Neutral Pd_S (next to 1 Ag and 3 V) in Ag1 Pd1 S4 V2 (P3̄m1) (supercell size: 32 atoms, reference: pure elements) was studied in r2SCAN, where its energy of formation equals 3.27 eV.

Neutral Va_Pt (site 4 of 5) in Pt5 S4 Se5 Te1 (P3m1) (supercell size: 45 atoms, reference: pure elements) was studied in r2SCAN+D3(BJ), where its energy of formation equals 3.53 eV.

Within PET-OMat-S (machine-learned potential), a neutral H interstitial in La6IrP2Se3 (P-1) (36-atom cell, from the pure elements) is found to have an energy of formation of -0.32 eV.

Within PBEsol, a neutral C vacancy in SnSi6C (P1) (32-atom cell, from the pure elements) is found to have an energy of formation of -0.88 eV.

Neutral Va_In in Hf6 In2 N1 (Fm3̄m) (supercell size: 36 atoms, reference: pure elements) was studied in PBEsol, where its energy of formation equals 4.00 eV.

A neutral Mn vacancy (site 1 of 2) in Sr3Mn2FeO9 (P3m1) (45-atom cell, from the pure elements) was studied in r2SCAN+rVV10 (remark: doubtful: it includes the strain energy of another functional's geometry), where its energy of formation equals 7.71 eV.

Neutral Hᵢ in Si3 Ti2 (Fmmm) (Si-rich limit, 30-atom supercell) was studied in PET-OMAD-S (machine-learned potential), where its energy of formation equals 0.33 eV.

Neutral Au_In in Au4 Ca3 In2 Zn2 (P3̄m1) (supercell size: 33 atoms, reference: pure elements) was studied in PBEsol, where its energy of formation equals 0.46 eV.

Within MACE-MPA-0 (machine-learned potential), neutral Va_Ag in Ag1 Se3 Sn2 Te1 (R3̄m) (supercell size: 28 atoms, reference: pure elements) is found to have an energy of formation of 0.12 eV.

Within r2SCAN, neutral Cr_Nb (site 3 of 3) in Cr1 Nb5 (Cmmm) (Cr-rich limit, 24-atom supercell) is found to have an energy of formation of 0.74 eV.

Neutral Yᵢ in O12 U1 Y6 (R3̄) (supercell size: 38 atoms, reference: pure elements) was studied in PET-OMat-S (machine-learned potential), where its energy of formation equals 0.56 eV.

A neutral Al vacancy (next to 8 Al and 4 Mo) in Mo2RuAl5 (P4/mmm) (32-atom cell, from the pure elements) was studied in HSE06 (remark: doubtful: it includes the strain energy of another functional's geometry), where its energy of formation equals 1.51 eV.